Calculated properties

Within rev-vdW-DF2//r2SCAN+rVV10, the reaction O-H* + Mo(NMe2)4 → O-Mo(NMe2)3* + HNMe2 (Mo(NMe2)4 = tetrakis(dimethylamido)molybdenum) on a-HfO2 slab with 6.7 surface OH per nm² (1.19 nm² cell) (remark: not checked against measurements; one patch of a glass that a learned potential made; the path was followed in a higher electronic state) is found to have an adsorbed-product state energy with respect to the isolated reactants of -1.55 eV and a by-product desorption energy of 0.76 eV.
The reaction O-H* + Cu(dmap)2 → O-Cu(dmap)* + Hdmap (Cu(dmap)2 = bis(1-dimethylamino-2-propoxo)copper) at a full inhibitor layer of (dimethylamino)trimethylsilane (bound by SiMe3(NMe2) + H* → SiC3H9* + C2H7N; 2.8 per nm²), less one molecule per cell, on a-SiO2 slab with 4.1 surface OH per nm² (1.45 nm² cell) was studied in r2SCAN+rVV10 (remark: not checked against measurements; one patch of a glass that a learned potential made; the slab has a lower form), where its energy of the separated products relative to the separated reactants equals 0.39 eV.
The reaction EtI → C2H4I* + H* (by C-H scission, with the H going to the surface's N; EtI = iodoethane) on clean (100)-oriented TiN surface (1.16 nm² cell) was studied in RPBE//r2SCAN+rVV10 (remark: not checked against measurements), where its adsorbed-product state energy with respect to the isolated reactants equals 1.34 eV.
The reaction Ru(EtCp)2 → C14H17Ru* + H* (by C-H scission; Ru(EtCp)2 = bis(ethylcyclopentadienyl)ruthenium) at a full inhibitor layer of pinacolborane (bound by HBpin → BC6H12O2* + ½ H2; 2.5 per nm²), less one molecule per cell, on pristine Ru(0001) (1.57 nm² cell) was studied in r2SCAN+rVV10 (remark: not checked against measurements; a spectator ligand has slipped on or left its metal), where its adsorbed-product state energy with respect to the isolated reactants equals -1.09 eV.